Calculated properties

* bare (1-102) surface of α-Al2O3, ordered monolayer of the phosphonic acid C8H19O3P (R-PO(OH)2 → RPO3H* + H*, R = octyl, H* on a surface anion), 4.11 molecules per nm², 1 per cell: BEEF-vdW on rev-vdW-DF2 geometries (remark: not checked against measurements) per-molecule reaction energy ΔE_r (from the uncoated surface and gaseous reactant, ΔE_r < 0 favorable) -3.89 eV
* amorphous In-Ga-Zn oxide (In:Ga:Zn = 5:1:6), H atom (neighbours Zn at 1.72 Å (which has 3 O), Zn at 1.79 Å (3 O); nearest O at 2.59 and 2.70 Å) at an O vacancy holding one H (charge 0; as H on metal; the missing O was bonded to 1 In, 1 Ga and 2 Zn; nearest metals Ga at 1.6 Å, In at 2.0 Å, Zn at 2.6 Å, Zn at 2.7 Å and Zn at 2.7 Å): LAK on r²SCAN geometries (remark: not checked against measurements; a learned potential made the glass; it may ionize in a larger cell; this form is never the stable one in HSE06) ¹H isotropic hyperfine coupling constant 103 MHz, principal value of A(¹H) with the smallest magnitude 98.0 MHz, second-strongest principal hyperfine coupling to the hydrogen-1 nucleus 100 MHz, strongest principal hyperfine coupling to the hydrogen-1 nucleus 110 MHz
* a-InGaO (In:Ga = 1:5), O atom (bonded to 1 In and 2 Ga; 3.65 Å from the defect) at an O vacancy holding one H (charge -1; as H on metal; the missing O was bonded to 4 Ga; nearest metals Ga at 1.4 Å, Ga at 1.8 Å, Ga at 2.3 Å, Ga at 2.5 Å and Ga at 3.3 Å): HSE06 on r²SCAN geometries (remark: such values missed their lab check; a learned potential made the glass; it may ionize in a larger cell; metals trap two of the electrons, and in HSE06 such forms are almost never as stable as charge +1) ¹⁷O quadrupole coupling constant (C_Q) 5.09 MHz
* extra Mn atom in amorphous fluorosilicate glass (SiOF) with 7% F, charge 0, mean over cells: r²SCAN+rVV10 on r²SCAN geometries (remark: not checked against measurements; the glass is a bond-switching model; charge or spin leaves the guest in some cells) energy barrier to migrate 10 Å from the most stable site 2.23 eV
* gaseous InH3, name: indium trihydride: binary-encounter-Bethe (BEB) theory on G0W0 levels//ωB97X-D3(BJ) (remark: this method missed its lab check) maximum of the total ionization cross section σ_ion(E) for electron collisions 5.78 Å²
* VSi2 (P6222), interstitial B, most stable site, B next to 4 Si and 4 V, B taken from α-rhombohedral B: RPBE on rescaled r²SCAN geometries (remark: not checked against measurements) heat of solution without zero-point correction 1.31 eV
* aluminum nitride (P63mc), Li interstitial at the c-type screw TD, Burgers vector [0001], line along [0001], lowest core structure found, one defect per 10.0 Å of line: r²SCAN (remark: not checked against measurements) (+1/-1) transition level above the bulk valence band maximum for the defect at the dislocation core 2.63 eV
* amorphous Zr2Al2O7, one H2 molecule, at one cell's bottleneck, centred 1.78 Å from the nearest atom of the undisturbed glass, closest contact H to O 1.82 Å: r²SCAN+rVV10 (remark: a learned potential made the glass; for the intact gas, which may also react with the glass; the gas only turns or shifts at the saddle) length of the activated jump 0.4 Å, max. net displacement of a matrix atom in the diffusion jump 0.9 Å, activation energy for that single hop out of the shallower well (coarser computational settings) 0.11 eV, activation energy for that single hop out of the deeper well (coarser computational settings) 0.13 eV
* hafnon (hafnium silicate), complex of an Al substitutional on Si and a Ti substitutional on Hf (Al(Si)–Ti(Hf)), charge +1, spin 1, about C1 symmetry, nucleus: Ti with 8 O at 1.94 to 2.35 Å, part of the defect, 4.49 Å from the atom with the most spin: PBEsol on HSE06 geometries (remark: transition-metal guests' couplings missed their lab check; the orbital term is left out, and may be large) A_dip(⁴⁷Ti) (A∥ = A_iso + 2A_dip) 0.04 MHz
* ZrSi2 (Cmcm), Cu on Si's site, the lowest of the inequivalent sites, rich limits set by the pure elements or spontaneous vacancies, ignoring other compounds: r²SCAN (remark: not checked against measurements) solution energy of Cu under Zr-rich conditions, relative to bulk Cu -0.76 eV, solution energy of Cu under Si-rich conditions, relative to bulk Cu 0.03 eV
* gas-phase protonolysis CpNi(NO) + CH3OH → Ni(CH3O)(NO) + CpH: r²SCAN-D4//ωB97X-D3(BJ) (remark: the same calculation in ωB97M-V missed its lab check on activation energies; the saddle lies below the separated products; spin-contaminated) enthalpy of the singlet transition state relative to the separated reactants at 298 K 98.5 kJ mol⁻¹
* pristine p(2×2)-reconstructed Ge(100) with buckled dimers, surface Ge atom (bonded to 3 Ge, and to C of the adsorbate; 0.3 Å below the adsorbate-free surface's top heavy atom; Ge-Ge 2.50 to 2.63 Å, Ge-adsorbate C 1.98 Å) beside the adsorbed product of the step ZnEt* → Zn* + Et* (earlier: ZnEt2 dissociates at its bond to Et), coverage 0.78 per nm²: r²SCAN on r²SCAN+rVV10 geometries (remark: the product may have lower forms) ground-state Bader charge of Ge 0.41 e, q_Bader(Ge) with the core hole (hole charge included) 0.08 e
* wurtzite gallium nitride, complex of a Mg substitutional on Ga and a Ga vacancy defect (Mg(Ga)–Vac(Ga)), net spin 1 μB at charge +1 and 0 μB at charge 0: r²SCAN (remark: the spin is unsure; such values missed their lab check) emission FWHM at 0 K for electron capture in charge state +1 0.39 eV
* HZO (P21), Er substitutional on Zr (Er(Zr)), an ordered alloy, in the growth that favours it most, with chemical potentials relative to the elements of -8.1 eV for Er and -9.04 eV for Zr: r²SCAN with HSE06 band edges (remark: the guest's 4f shell is frozen; not checked against measurements) formation energy in the +1 charge state with the Fermi level at the valence band maximum 0.99 eV, formation energy in the -1 charge state with the Fermi level at the valence band maximum 2.48 eV, energy of defect formation with the Fermi level at the gap centre -0.37 eV
* protonolysis reaction Al(CH3O)F2(g) + CH3OH(g) → Al(CH3O)2F(g) + HF(g): PW6B95-D3(BJ)//ωB97X-D3(BJ) enthalpy change of the reaction at 298 K 45.1 kJ mol⁻¹
* elementary step N2O* ⟶ N2* + O* on a Ru(0001) surface precovered with hexafluoroacetylacetonate at 1.3 nm⁻², 1.59 nm² cell, hfac: hexafluoroacetylacetonate: rev-vdW-DF2 nitrogen-oxygen distance in the activated complex (bond being broken) 1.45 Å, imaginary frequency of the transition state (magnitude, rigid slab) 56 cm⁻¹, transition-state net Bader charge of the adsorbate -1.20 e, change in forward activation energy on including zero-point energy 0.00 eV
* elementary step Si2Cl6* → SiCl2SiCl3* + Cl* on the Si termination of tetragonal MoSi2(112) at 4.8 nm⁻² Br precoverage, 1.24 nm² cell: rev-vdW-DF2 (remark: this method missed its lab check on clean surfaces' barriers; the surface itself rearranges; the layer rearranges into a higher form than its reference, and a lower one may exist; the saddle is mainly another motion than the bond's breaking; the clean surface's value is doubtful) difference in gas-referenced transition-state energy between the covered and clean surfaces (covered − clean) 1.52 eV
* gas-phase oxidative addition Rh(EtCp) + PH3 → RhH(EtCp)(PH2): r²SCAN-D4//ωB97X-D3(BJ) (remark: the same calculation in ωB97M-V missed its lab check on transition metals' reaction enthalpies) enthalpy change of the reaction at 298 K -239.2 kJ mol⁻¹
* a-InZnO (In:Zn = 1:5), O atom (bonded to 4 Zn; 3.43 Å from the defect) at an O vacancy (charge 0; the missing O was bonded to 4 Zn; nearest metals Zn at 1.7 Å, Zn at 1.8 Å, Zn at 1.9 Å, Zn at 2.1 Å and Zn at 3.2 Å): HSE06 on r²SCAN geometries (remark: such values missed their lab check; a learned potential made the glass; it may ionize in a larger cell; the sign means little, as η is near 1) ¹⁷O quadrupole coupling constant (C_Q) -1.62 MHz
* TiN(111), with a full layer of NH in the places of the next N, reaction N-H* + TiI4 → N-TiI3* + HI (first ligand exchange), 0.93 nm² cell: r²SCAN+rVV10 (remark: this method missed its lab check on barriers; a higher saddle may lie on the way; crowded by its periodic images; no saddle was found; the path ends above the lowest product, and the step's own rise may be far lower) maximum uphill energy along the full pathway through desorption, from any state to any later one 1.10 eV
* bixbyite-type Y2O3(111), hydroxylated, with a bridging OH density of 3.1 nm⁻², reaction OH* + N2H4 → NHNH2* + H2O (surface group's replacement), 1.94 nm² cell: HSE06-D3(BJ)//r²SCAN+rVV10 (remark: not checked against measurements) adsorption energy E_ads of the reactant (negative = exothermic) -1.29 eV, E_rxn (non-interacting reactants to non-interacting products) 0.28 eV, reaction energy from separated reactants to separated products at the most favorable site found 0.13 eV, E(adsorbed products before desorption) − E(separated reactants) -0.49 eV, desorption energy of the gas-phase product 0.78 eV
* amorphous mixed oxide of indium, gallium and zinc in the atomic proportions 3:2:1, O atom (bonded to 2 In and 1 Ga; 2.93 Å from the defect) at interstitial H (charge -1; as a hydroxyl; nearest metals In at 2.4 Å, Zn at 2.4 Å, In at 2.5 Å, Ga at 2.6 Å and In at 3.1 Å): r²SCAN (remark: not checked against measurements; a learned potential made the glass; metals trap two of the electrons, and in HSE06 such forms are almost never as stable as charge +1; without the cell's charged background, about 0.2 eV higher per unit of positive charge; with the core hole its sign may differ) initial-state chemical shift of the O 1s binding energy from its mean in the defect-free film -0.15 eV, defect-induced initial-state shift in the O 1s binding energy of the same atom -0.19 eV
* silicon-I, complex of a substitutional Se atom and a Cl interstitial (Se(Si)–Cl(i)), charge 0, spin 1/2, about Cs symmetry, nucleus: Si with 4 Si at 2.35 to 2.37 Å, 5.82 Å from the atom with the most spin, mean of 2 alike: HSE06 (remark: probably depends on the cell's size; sensitive to the k-mesh; the isotropic part lacks core polarization) ²⁹Si A-tensor principal component of least magnitude -20.2 MHz, ²⁹Si principal hyperfine coupling constant (intermediate in magnitude) -20.4 MHz, largest-magnitude principal value of the ²⁹Si hyperfine tensor -21.4 MHz
* gas-phase reaction RuBr3 + NH3 → RuBr2(NH2) + HBr: CCSD(T)//PBE0-D3(BJ) (remark: not checked against measurements; the program warned about an electronic state; the products need a change of spin; the barrier from the reactants' complex may be much higher) single-step enthalpy barrier at 298 K from separated reactants 54.0 kJ mol⁻¹
* vanadium nitride (P-6m2), In substitutional on N (In(N)): optB86b-vdW on r²SCAN geometries (remark: not checked against measurements; a structure wasn't relaxed in its final electronic state) heat of solution of indium (references: bulk In, N2) 13.26 eV
* amorphous In-Ga oxide (In:Ga = 2:1), O atom (bonded to 3 In and 1 Ga at 1.97 to 2.23 Å), defect-free, quenched sample 8: r²SCAN (remark: such values missed their lab check; a learned potential made the glass) ¹⁷O quadrupole coupling constant (C_Q) 1.62 MHz, quadrupolar asymmetry parameter η_Q 0.61
* monoclinic ZrO2 (P21/c), Al on Zr's site next to Ta on Zr's site, charge -1, spin 1/2, about C1 symmetry, nucleus: Zr with 7 O at 2.04 to 2.28 Å, 3.4 Å from the atom with the most spin: DD-PBE0 on HSE06 geometries (remark: hardly checked against measurements for such a metal; the isotropic part is numerically unsure by about 3 MHz; the isotropic part lacks core polarization) a_iso(⁹¹Zr) -12.9 MHz
* Si vacancy near the interface of pseudomorphic Ge on Si(001), 2.1 Å into the Si from interface 1, at a site bonded to 4 Si: r²SCAN (remark: one site in one model; shallow levels aren't counted; the defect moves or rebonds away from this site; a nearby site is lower) equilibrium trap charge state with E_F at E_v of Ge -1 e, q at E_F = E_CBM of Ge -2 e
* titanium in place of an tungsten atom in amorphous W50Si20N30, mean over sites: r²SCAN (remark: not checked against measurements; a learned potential made the glass; some hops don't start from their lowest state; sites were chosen for an easy hop of the host's atom) impurity–vacancy binding energy with a neighboring V_W (positive values mean attraction) 0.25 eV, vacancy-hop activation energy relative to W self-diffusion (migration barrier difference minus binding energy) -0.69 eV
* a Ga vacancy near the interface of HfO2 on GaN(0001), 4.2 Å into the GaN from interface 2, the N face, (000-1), of GaN against HfO2, at a site bonded to 4 N: TASK (remark: one site in one model; one charge is only metastable; the defect moves or rebonds away from this site; includes a wider rearrangement of the stack; not converged with the cell's size; the same calculation in HSE06 missed its lab check) defect transition level (+4/+3) above E_V of GaN -0.03 eV
* HF-induced splitting of Ti(OH)2F-OTi(OH)3 (TiO2 model cluster) at its Ti–O bond with H3O⁺ as co-reactant under aqueous conditions, 3 further explicit waters, etchant at 1 mol/L, its parts already together, a path on which the metal first binds the new group: B3LYP-D4/C-PCM (remark: this method missed its lab check; the metal has fewer neighbors than in many solids, so may react far more easily than its film; the metal may hold too few waters; ωB97M-V's barriers on metals are below measured ones; forms with a further bridge, which can be much lower, were left out) increase in Gibbs energy at 25 °C across the pair of points setting the barrier in ωB97M-V 42.6 kJ mol⁻¹
* Ga2O3 in the amorphous phase, Ga atom (bonded to 4 O; 3.46 Å from the defect) at an O vacancy with one H 3.0 Å away (charge -1; as H on metal; the missing O was bonded to 3 Ga; the metals nearest to the vacant site are Ga at 1.5 Å, Ga at 1.8 Å, Ga at 2.3 Å, Ga at 3.2 Å and Ga at 3.5 Å): r²SCAN (remark: such values missed their lab check; a learned potential made the glass; metals trap two of the electrons) ⁷¹Ga NMR quadrupolar coupling parameter C_Q 19.7 MHz, quadrupolar asymmetry parameter η_Q 0.65